DFT results

* ordered Si0.25Ge0.75 (No. 160): HSE E_form 0.01 eV per atom
* Ba3La4Se9 (No. 146): AM05 (remark: doubtful: it includes the strain energy of another functional's geometry) E_form -2.01 eV per atom
* LuScTa2O8 (C2), on the lattice of YLuTa2O8: GGA-PBEsol (remark: without LO-TO splitting) maximum zone-center phonon frequency (no LO-TO splitting) 777 cm-1
* Mg2SnGeO6 (C2/m): GGA-PBEsol atomic volume 10.1 Å³ per atom
* ordered In0.5Al0.5As0.25P0.75 (No. 156): GGA-PBEsol (remark: without LO-TO splitting) maximum zone-center phonon frequency (no LO-TO splitting) 429 cm-1
* NaLi2Bi (No. 160): GGA-PBEsol bulk elastic modulus 16 GPa
* Ta4Nb3W (P4/mmm): r²SCAN atomic volume 17.7 Å³ per atom
* MoSi2-type Au2Al, +1% biaxial (001) strain at constant perpendicular cell length: HSE min. optical phonon freq. at Γ (imag. as negative) 82.35 cm-1